First-principles data

1. GaTaO4 (Pnc2), (001) surface: DFT-r2SCAN surface energy γ 1.2 J/m2
2. ferric oxide (Fe2O3) (Ia-3, #206), (111) surface plane: r2SCAN+U surface energy γ 1.0 J/m2; vs experiment: Fe2O3 (R-3c): mean surface energy = 1.357 J/m²
3. Tb5Te6(20-1) surface (C2/m, #12): r2SCAN+rVV10 surface energy γ 0.6 J/m2
4. Nb2OsB2(212) surface (P4/mnc, #128): DFT-r2SCAN surface energy γ 2.9 J/m2
5. L12 Ni3Ge(111) surface (Pm-3m, #221): DFT-r2SCAN surface energy γ 1.8 J/m2
6. Sr2VCl6 (P21/c), (100) surface: DFT-r2SCAN surface energy γ 0.3 J/m2
7. barium manganese arsenide (BaMn2As2) (P-3m1, #164), (10-13) surface plane: DFT-r2SCAN surface energy γ 0.9 J/m2
8. PdIn6Sn2(031) surface (Amm2, #38): r2SCAN+rVV10 surface energy γ 0.7 J/m2
9. BiTeSe3 (P21/m), (10-2) surface: r2SCAN+rVV10 (remark: perhaps lowered by a distortion) surface energy γ 0.1 J/m2
10. LaAg2Zn3(21-31) surface (P6/mmm, #191): DFT-r2SCAN surface energy γ 1.1 J/m2
11. Sc2Ni2Zn(011) surface (Immm, #71), NSP calculation: DFT-r2SCAN surface energy γ 1.6 J/m2
12. lithium orthoantimonate (Li3SbO4) (P2/c, #13), (100) surface plane: DFT-r2SCAN (remark: may be polar) surface energy γ 3.1 J/m2
13. Sc4SbS3(20-21) surface (P63/mmc, #194): r2SCAN+rVV10 surface energy γ 1.2 J/m2
14. TiVGaN(10-10) surface (P-3m1, #164): DFT-r2SCAN surface energy γ 1.7 J/m2
15. K3In4Bi4 (Immm), (121) surface: r2SCAN+rVV10 (remark: perhaps lowered by a distortion) surface energy γ 0.4 J/m2
16. RuSi2(101) surface (Cmce, #64): DFT-PBEsol surface energy γ 1.8 J/m2